{"formula": "reaction Ru(acac)2* + O* → Ru(acac)* + CH3C(O)2CHC(CH3)O* on Ru(0001)", "case": "acac: acetylacetonate", "xc": "harmonic transition-state theory on r²SCAN+rVV10//rev-vdW-DF2", "remark": "the same calculation in rev-vdW-DF2 missed its lab check on barriers; only an estimate, as no saddle converged", "log10 of the forward rate constant in s⁻¹ at 200 °C, per site at unit coverages": -18.0, "log10 of the forward rate constant in s⁻¹ at 300 °C, per site at unit coverages": -11.8, "log10 of the forward rate constant in s⁻¹ at 400 °C, per site at unit coverages": -7.5, "log10 of the site-normalized backward rate constant in s⁻¹ at unit coverages, 300 °C": -0.2}
{"formula": "surface reaction Rh(acac)3(ads) → Rh(acac)2(ads) + acac(ads) on Rh(111) at an initial O coverage of 5.1 nm⁻²", "case": "1.57 nm² cell, acac: acetylacetonate", "xc": "harmonic transition-state theory on RPBE//rev-vdW-DF2", "remark": "DFT didn't follow the whole path; may be too fast, as any rise to the separated fragments isn't counted; the reactant is unbound in this method, so this means little", "base-10 logarithm of the forward reaction rate constant in s⁻¹ at 200 °C": 5.4, "base-10 logarithm of the forward reaction rate constant in s⁻¹ at 300 °C": 7.0, "base-10 logarithm of the forward reaction rate constant in s⁻¹ at 400 °C": 8.1}
{"formula": "the reaction cyclo[CCCHCHCH]* → CCHCHCHC* on Si-terminated C49-TiSi2(021) (axes a < c < b)", "xc": "harmonic transition-state theory on rev-vdW-DF2", "remark": "this method missed its lab check on barriers; a much lower path may exist", "base-10 logarithm of the forward reaction rate constant in s⁻¹ at 200 °C": -1.7, "base-10 logarithm of the forward reaction rate constant in s⁻¹ at 300 °C": 1.1, "base-10 logarithm of the forward reaction rate constant in s⁻¹ at 400 °C": 3.0, "log10 k_b(300 °C) in s⁻¹, backward reaction": 3.3}
{"formula": "loss of one I from SiI3OC(CH3)(CHC(CH3)(O))* to form SiI2OC(CH3)(CHC(CH3)(O))* and I* on mixed Ni/Si-terminated NiSi(111)", "xc": "harmonic transition-state theory on rev-vdW-DF2", "remark": "this method missed its lab check on barriers; a lower, chelated state may have been missed; the barrier may be too low, as DFT didn't follow the whole path", "base-10 logarithm of the forward reaction rate constant in s⁻¹ at 200 °C": 12.0, "base-10 logarithm of the forward reaction rate constant in s⁻¹ at 300 °C": 12.1, "base-10 logarithm of the forward reaction rate constant in s⁻¹ at 400 °C": 12.1}
{"formula": "the reaction CH3OH* → CH2OH* + H* on Mo(110) precovered with 1.7 PhEt per nm²", "case": "1.75 nm² cell, PhEt: ethylbenzene", "xc": "harmonic transition-state theory on RPBE//rev-vdW-DF2", "remark": "the search may have missed a lower arrangement of the layer; the reactant is unbound in this method, so this means little", "base-10 logarithm of the forward reaction rate constant in s⁻¹ at 200 °C": 4.3, "base-10 logarithm of the forward reaction rate constant in s⁻¹ at 300 °C": 5.6, "base-10 logarithm of the forward reaction rate constant in s⁻¹ at 400 °C": 6.6}
{"formula": "the reaction HI* → H* + I* on Al/Rh-terminated RhAl(110)", "xc": "harmonic transition-state theory on r²SCAN+rVV10//rev-vdW-DF2", "remark": "the same calculation in rev-vdW-DF2 missed its lab check on barriers; the saddle is mainly another motion than the bond's breaking", "base-10 logarithm of the forward reaction rate constant in s⁻¹ at 200 °C": 12.2, "base-10 logarithm of the forward reaction rate constant in s⁻¹ at 300 °C": 12.2, "base-10 logarithm of the forward reaction rate constant in s⁻¹ at 400 °C": 12.2, "log10 of the site-normalized backward rate constant in s⁻¹ at unit coverages, 300 °C": -5.0, "common logarithm of the reaction probability per molecule striking the surface from the gas at 300 °C": 0.0}
{"formula": "SiCl2I2* → SiCl2I* + I* on the Si-terminated CoSi2(111) surface", "xc": "harmonic transition-state theory on RPBE//rev-vdW-DF2", "remark": "the reactant is unbound in this method, so this means little", "base-10 logarithm of the forward reaction rate constant in s⁻¹ at 200 °C": 7.0, "base-10 logarithm of the forward reaction rate constant in s⁻¹ at 300 °C": 8.1, "base-10 logarithm of the forward reaction rate constant in s⁻¹ at 400 °C": 8.8}
{"formula": "H2* → 2 H* on B-precovered Ir(111) (23.3 B/nm²)", "case": "supercell area of 1.03 nm²", "xc": "harmonic transition-state theory on r²SCAN+rVV10//rev-vdW-DF2", "remark": "the same calculation in rev-vdW-DF2 missed its lab check on clean surfaces' barriers; the search may have missed a lower arrangement of the layer", "base-10 logarithm of the forward reaction rate constant in s⁻¹ at 200 °C": 7.4, "base-10 logarithm of the forward reaction rate constant in s⁻¹ at 300 °C": 7.9, "base-10 logarithm of the forward reaction rate constant in s⁻¹ at 400 °C": 8.2, "log10 of the site-normalized backward rate constant in s⁻¹ at unit coverages, 300 °C": 0.6, "common logarithm of the reaction probability per molecule striking the surface from the gas at 300 °C": -3.5}
{"formula": "the reaction CCHCHCC* → CHCHCC* + C* on Al/Co-terminated CoAl(110)", "xc": "harmonic transition-state theory on RPBE//rev-vdW-DF2", "base-10 logarithm of the forward reaction rate constant in s⁻¹ at 200 °C": -7.6, "base-10 logarithm of the forward reaction rate constant in s⁻¹ at 300 °C": -4.2, "base-10 logarithm of the forward reaction rate constant in s⁻¹ at 400 °C": -1.8, "log10 of the site-normalized backward rate constant in s⁻¹ at unit coverages, 300 °C": 3.5}
{"formula": "dissociation of adsorbed MoO2I into MoOI* and O* on Si-terminated t-MoSi2(112) (tetragonal)", "xc": "harmonic transition-state theory on RPBE//rev-vdW-DF2", "remark": "the surface itself rearranges; only an estimate, as no saddle converged", "base-10 logarithm of the forward reaction rate constant in s⁻¹ at 200 °C": 4.9, "base-10 logarithm of the forward reaction rate constant in s⁻¹ at 300 °C": 6.3, "base-10 logarithm of the forward reaction rate constant in s⁻¹ at 400 °C": 7.2}
{"formula": "HCO* → CO* + H* on Al/Ni-terminated NiAl(110)", "xc": "harmonic transition-state theory on r²SCAN+rVV10//rev-vdW-DF2", "remark": "the same calculation in rev-vdW-DF2 missed its lab check on barriers", "base-10 logarithm of the forward reaction rate constant in s⁻¹ at 200 °C": 5.2, "base-10 logarithm of the forward reaction rate constant in s⁻¹ at 300 °C": 6.8, "base-10 logarithm of the forward reaction rate constant in s⁻¹ at 400 °C": 7.9, "log10 of the site-normalized backward rate constant in s⁻¹ at unit coverages, 300 °C": -0.6}
{"formula": "the reaction Ti(CH3C(CH2)CH3)(N(CH3)2)2Cl* → Ti(N(CH3)2)2Cl* + CH3C(CH2)CH3* on Al-terminated Al3Ti(110)", "xc": "harmonic transition-state theory on r²SCAN+rVV10//rev-vdW-DF2", "remark": "the same calculation in rev-vdW-DF2 missed its lab check on barriers; may include the slab's own magnetism", "base-10 logarithm of the forward reaction rate constant in s⁻¹ at 200 °C": 9.4, "base-10 logarithm of the forward reaction rate constant in s⁻¹ at 300 °C": 10.3, "base-10 logarithm of the forward reaction rate constant in s⁻¹ at 400 °C": 10.9, "log10 of the site-normalized backward rate constant in s⁻¹ at unit coverages, 300 °C": 3.3}